DFT results

Within GAM, MgCd2ZnTe4 in P-42m is found to have a CBM effective mass of 0.09 m_e.